Computed values

Within DFT (PBE), monoclinic Cd6S3Se2Te (space group Cm, no. 8) (-1% equibiaxial strain in (001)) is found to have a volume of 29 Å^3/atom.
Within r2SCAN meta-GGA, monoclinic FO3V2 (space group C2/m, no. 12) is found to have a maximum local spin moment of 1.840 μ_B.
Within DFT (PBEsol), MnCo4Ni3 (space group P-4m2) (+2% uniaxial strain along [001], other dimensions held) is found to have a DOS near EF (about ±0.2 eV) of 0.966 states/eV per atom, a near-EF spin polarization of -41.02 %, a maximum local spin moment of 3.104 μ_B, a strain-induced change in total energy of 3.529 meV atom⁻¹ and a uniaxial stress (+ tensile, − compressive) of 5.456 GPa.
trigonal As5In6P (space group P3m1, no. 156) was studied in PBE0, where its calculated E_gap equals 1.2 eV.
Within revTPSS, trigonal AlInNSb (space group P3m1, no. 156) is found to have a DOS near EF (about ±0.2 eV) of 0.211 states/eV per atom.
tetragonal platinum(II) sulfide (PtS) (space group P4_2/mmc, no. 131) was studied in DFT (PBEsol), where its polycrystalline shear modulus in the Voigt-Reuss-Hill approximation equals 33.74 GPa, its Young's modulus (Voigt–Reuss–Hill average) equals 94.12 GPa, its elastic constant C11 equals 211.1 GPa, its elastic constant C12 equals 66.08 GPa and its elastic constant C13 equals 139.6 GPa.
Within PET-OMat-S (machine-learned potential), hexagonal C2PrRu3 (space group P6/mmm, no. 191) is found to have an elastic constant C44 of 100.5 GPa.
CuZnO2 (space group P3m1) was studied in r2SCAN meta-GGA, where its formation energy equals -1.0 eV atom⁻¹.
tetragonal Bi2KO6Ta (space group P4mm, no. 99) was studied in DFT (PBE), where its formation energy equals -1.8 eV atom⁻¹.
Within DFT (PBE), tetragonal Hf5MnSb2 (space group I4/mcm, no. 140) is found to have a volume of 21 Å^3/atom.
Within PBE+D3(BJ), trigonal S8Sn3Ti (space group P-3m1, no. 164) is found to have a mass per unit volume of 4.252 g/cm³, an avg. NN distance rNN of 2.540 Å, a lattice parameter along the a axis of 3.601 Å, a unit-cell edge length c of 22.97 Å and an average nearest-neighbor distance at the 3-coordinate S site of 2.540 Å.
tetragonal ordered Sn0.1Si0.4Ge0.5 (space group I-4, no. 82) (+2% strain along the [100] axis, no transverse cell relaxation) was studied in GFN1-xTB (tight binding), where its hole eff. mass (directional harmonic avg.) equals 0.171 mₑ, its strain-induced change in total energy equals 3.408 meV atom⁻¹ and its uniaxial stress (+ tensile, − compressive) equals 2.255 GPa.